Calculated properties

formula & case & method & remark & ΔE$_{diss}$(0 K) [eV] \\
\hline
gas-phase dissociation Ph⁺ → C6H4⁺ (SMILES c1ccccc#1) + H & parent molecule: phenyl radical & ωB97M-V//ωB97X-D3(BJ) & not checked against measurements & 4.91 \\